When an isolated pair of neutral Ga and Y atoms (lowest electronic state found, relative to the separate atoms) is calculated with scalar-relativistic MP2 (remark: not checked against measurements), the potential energy of interaction with the atoms 1.5 Å apart is 18.02 eV, the potential energy of interaction with the atoms 1.6 Å apart is 12.09 eV, the potential energy of interaction with the atoms 1.8 Å apart is 5.305 eV, the potential energy of interaction with the atoms 2 Å apart is 2.098 eV and the potential energy of interaction with the atoms 2.2 Å apart is 0.316 eV.
We ran DFT (PBEsol) on B-doped wurtzite Al0.67Sc0.33N with B on 8.33% of cation sites (biaxially strained (-2%) (0001) film, single Al28Sc16B4N48 SQS, coherent polarization reversal through the layered hexagonal phase) and found that its Ps along c (ΔP/2) is 110.1 μC cm⁻².
We ran HISS on Nb on Hf's site next to a vacancy of O in monoclinic HfO2 (P21/c) (on the O site with 3 Hf neighbours at a mean 2.08 Å, net spin 0 μB at charge +3 and 1 μB at charge +2) (remark: the pair isn't bound at some charges; such barriers missed their lab check, and real ones can be far lower) and found that its Marcus barrier height for electron trapping at the defect with charge +3 is 0.75 eV.
When H_i in a-In-Ga-Zn-O (In:Ga:Zn = 1:3:6) (mean across samples, EF at CBM, reservoir ½H2) is calculated with r2SCAN meta-GGA (remark: a learned potential made the glass; the activation energy is too high, to judge by measurements), the combined formation (lowest) and long-range migration energy, E_f + Eb, in the +1 charge state is 0.23 eV.
We ran rev-vdW-DF2 on cyclic CH2CH2CH2CH2CH2CH2 adsorbed on the W(110) surface and found that its vibrational zero-point energy change accompanying adsorption is -0.08 eV, its q_ads (Bader) is -0.03 e, its adsorbate-induced work function change, one adsorbate per 1.14 nm² is -0.77 eV and its upper end of the adsorbate's harmonic vibrational spectrum is 2976 1/cm.
When the band of the symmetric Si-C stretch of CH3 bonded to Si (mixed with the skeletal bend at Al bonded to six O; one mode per cell) at the reacting site after the step O-H* + SiMe3Cl → O-SiMe3* + HCl on hydroxylated α-Al2O3(0001), with 15.3 bridging OH per nm² (1.4 nm² cell) is calculated with DFT (PBEsol) (remark: not checked against measurements; the product may have lower forms; less sure, as it couples to atoms that were held), the out-of-plane IR intensity per cell is 30 km/mol.
We ran rev-vdW-DF2//r2SCAN+rVV10 on the reaction Mo(cht)(CO)3 → Mo(cht)(CO)2* + CO (Mo(cht)(CO)3 = tricarbonyl(cycloheptatriene)molybdenum) at a full inhibitor layer of (dimethylamino)trimethylsilane (bound by SiMe3(NMe2) + H* → SiC3H9* + C2H7N; 2.8 per nm²) on amorphous SiO2 with 4.1 OH per nm² (1.45 nm² cell) (remark: not checked against measurements; one patch of a glass that a learned potential made; the slab has a lower form) and found that its ΔE, separated reactants → separated products is 1.90 eV.
We ran transition-state theory with Eckart tunneling on r2SCAN-D4//ωB97X-D3(BJ) on the gas-phase abstraction Ni(tmeda)Cl2 + H → Ni(CH3N(CH3)CH2CHN(CH3)CH3)Cl2 + H2 (tmeda: tetramethylethylenediamine) (remark: not checked against measurements; spin-contaminated) and found that its log10 k at 100 °C (high-pressure limit, k in cm³ molecule⁻¹ s⁻¹) is -11.6, its log10 k at 200 °C (high-pressure limit, k in cm³ molecule⁻¹ s⁻¹) is -11.3, its log10 k at 300 °C (high-pressure limit, k in cm³ molecule⁻¹ s⁻¹) is -11.0 and its log10 k at 400 °C (high-pressure limit, k in cm³ molecule⁻¹ s⁻¹) is -10.8.
When an O vacancy near the interface of the (001) face of monoclinic HfO2 on amorphous SiO2 (m-HfO2, 3.4 Å from interface 1, 3×Hf coordination) is calculated with TASK (remark: one site in one model; a metastable level in HSE06; the defect moves or rebonds away from this site; a nearby site is lower; a lower state of another sort isn't counted; the same calculation in HSE06 missed its lab check), the Et − EV (+2/+1, m-HfO2) is 4.47 eV.
When La-doped polar orthorhombic Hf0.5Zr0.5O2 (Pca2₁) with La on 6.25% of cation sites and charge-compensating vacancies on 1.56% of O sites (epitaxial constraint: polar phase (001), biaxial strain +1%, orientation of lowest energy for this phase, 1 SQS, Hf15Zr15La2O63) is calculated with r2SCAN+rVV10, the La effective coordination number is 6.5, the d_mean(La), bond length is 2.397 angstrom, the Hf effective coordination number is 6.7, the d_mean(Hf), bond length is 2.135 angstrom, the Zr effective coordination number is 6.5 and the d_mean(Zr), bond length is 2.143 angstrom.
We ran r2SCAN meta-GGA on Be-doped wurtzite Al0.67Sc0.33N with 12.5% cation substitution and compensating N vacancies on 4.17% of N sites (zero stress, one Al26Sc16Be6N46 special quasirandom structure (SQS), single-domain) (remark: not checked against measurements) and found that its piezoelectric constant e33 is 2.74 C/m2, its piezoelectric constant e31 is -0.51 C/m2, its piezoelectric constant e15 is -0.15 C/m2 and its substrate-clamped piezoelectric coefficient (e31,f) is -2.33 C/m2.
When an O atom (bonded to 1 In and 2 Ga; 2.87 Å from the defect) at an O vacancy (charge 0; the missing O was bonded to 1 In, 1 Ga and 2 Zn; nearest metals Ga at 1.7 Å, Zn at 1.9 Å, Zn at 2.0 Å, In at 2.9 Å and Ga at 3.2 Å) in amorphous 4:2:3 indium-gallium-zinc oxide is calculated with r2SCAN meta-GGA (remark: such values missed their lab check; a learned potential made the glass), the C_Q(¹⁷O) is 4.95 MHz and the η (EFG) is 0.53.
When monoclinic CoGe (C2/m) (r2SCAN structure, axes b < c < a) is calculated with r2SCAN meta-GGA, the mean Fermi velocity vF is 4.81 ×10⁵ m/s.
When C on Si's site at the antiphase boundary on (110) in carborundum (F-43m, no. 216) (with an in-plane translation away from the ideal structure, q = 0) is calculated with r2SCAN meta-GGA (remark: not checked against measurements; the reference site may not be converged), the E_seg at the site nearest the fault plane, negative for binding is -1.769 eV.
We ran transition-state theory with Eckart tunneling on PW6B95-D3(BJ)//ωB97X-D3(BJ) on the gas-phase reaction MoOF4 + SiH(OSiH3)3 → MoO(Si(OSiH3)3)F3 + HF (second reactant: a molecular model of a hydride; surface modeled: silica) (remark: not checked against measurements; another of the model's groups binds in the highest saddle, which may lie too low) and found that its log10 k at 100 °C (high-pressure limit, k in cm³ molecule⁻¹ s⁻¹) is -36.4, its log10 k at 200 °C (high-pressure limit, k in cm³ molecule⁻¹ s⁻¹) is -32.0, its log10 k at 300 °C (high-pressure limit, k in cm³ molecule⁻¹ s⁻¹) is -29.0 and its log10 k at 400 °C (high-pressure limit, k in cm³ molecule⁻¹ s⁻¹) is -26.9.
We ran r2SCAN+rVV10 on Mg/F co-substituted rutile TiO2 (1 Ti-site Mg and 2 O-site F per 16 f.u.) (lowest-energy configuration found, zero stress, space group C2/m, axes of the ideal rutile cell with a ≤ b) (remark: not checked against measurements) and found that its a-axis lattice constant is 4.598 angstrom, its b is 4.598 angstrom, its lattice parameter c is 2.955 angstrom, its Vf.u. is 31.23 Å³ and its maximum deviation of the cell angles from 90° is 0.6 deg.
We ran r2SCAN meta-GGA on a Zn atom (bonded to 4 O and 1 H; to 5 O without the defect; 1.93 Å from the defect) at an O vacancy holding one H (charge +1; as H on metal; the missing O was bonded to 2 In and 1 Zn; nearest metals In at 1.9 Å, Zn at 2.3 Å, In at 2.6 Å, Ga at 2.9 Å and Ga at 3.3 Å) in amorphous 3:2:1 indium-gallium-zinc oxide (remark: such values missed their lab check; a learned potential made the glass; includes a lasting rearrangement of the glass) and found that its ⁶⁷Zn C_Q is 23.5 MHz and its η (EFG) is 0.70.
We ran r2SCAN-D4//ωB97X-D3(BJ) on gaseous CuCl(N2) (name: chloro(dinitrogen)copper) (remark: not checked against measurements) and found that its VIE is 9.84 eV, its adiabatic ionization energy is 9.85 eV, its vertical electron affinity EA_v is 0.26 eV, its EA (adiabatic) is 0.64 eV and its vertical detachment energy of the anion is 1.25 eV.
When BaPdSn3 (I4mm, no. 107) (r2SCAN-relaxed structure) is calculated with HSE06 + Boltzmann transport with a constant mean free path (remark: the same calculation in r2SCAN missed its lab check), the apparent Hall density at T = 295 K based on the magnitude of the average RH is 5.15 ×10²² cm⁻³ and the Hall mobility μH at 295 K per nanometer of mean free path is 0.615 cm2/V·s.
We ran RPBE on intact Zn–O bond near the amorphous HfO2/amorphous InGa3Zn2O8 interface (0.3 Å into the amorphous HfO2 from interface 1, total charge 0, reaction: Zn-O + H2 → Zn-H + H-O) (remark: one path at one site in one model; the bonds that change differ from those named; the end differs between HSE06 and r2SCAN; not checked against measurements) and found that its reverse energy barrier is 0.20 eV and its energy difference between final and initial states, E_f − Ei is -0.15 eV.
When an F atom (in F5Mo; bonded to Mo, and to Al of the surface; F-Mo 2.20 Å, F-surface Al 1.83 Å; one of 2 alike) of reacted MoF6 (split into F5Mo (on Al and Ru) and F (on Al and Ru)) on pristine RuAl (110) facet (coverage 1.00 × 10¹⁴ cm⁻²) is calculated with RPBE ΔSCF on r2SCAN+rVV10 geometries (remark: not checked against measurements; other products may be lower), the F 1s binding energy shift relative to F bonded to Mo in gas-phase MoF6 (work function of the adsorbate-free surface added) is -3.90 eV.
We ran HSE06 hybrid DFT on an interstitial O2 molecule in amorphous In-Ga-Zn oxide (In:Ga:Zn = 2:1:1) (at a site beside a void where it rests at charge 0 as a triplet O2 molecule, with O bonded to In at 2.54 Å, In at 2.57 Å, and O bonded to no metal) (remark: a learned potential made the glass; not checked against measurements, and a related check on crystals missed; one site in one model; includes a lasting rearrangement of the glass) and found that its effective correlation energy U_eff is 0.21 eV.
When YIrGe2 (Immm, no. 71) (r2SCAN-relaxed structure, a < b < c) is calculated with r2SCAN with spin–orbit coupling + Boltzmann transport with a constant mean free path (remark: the same calculation in r2SCAN missed its lab check; so anisotropic that a polycrystal's value can lie far from the mean), the apparent Hall density at T = 295 K based on the magnitude of the average RH is 1.37 ×10²² cm⁻³ and the Hall mobility μH at 295 K per nanometer of mean free path is 1.70 cm2/V·s.
When an adsorbed Ca atom on Ca-terminated CaSi(010) (CrB structure) (lowest-energy termination, no surface reconstruction) is calculated with r2SCAN meta-GGA (remark: this method missed its lab check on pure metals' adatoms; uses lower magnetic states in which it wasn't relaxed), the migration energy along [001] is 0.44 eV, the activation energy Q for [001] diffusion, formation plus migration, at exact stoichiometry and 300 °C is 2.01 eV, the barrier height for migration crosswise to [001] is 0.64 eV and the diffusion activation energy normal to [001], including the defect formation energy, for the stoichiometric crystal at 300 °C is 2.21 eV.